We ran PBEsol on LaSiGeTaO8 in I-4m2, #119 and found that its mixing energy relative to LaSi2TaO8 and LaGe2TaO8 in the I-4m2 structure is 11.10 meV atom⁻¹.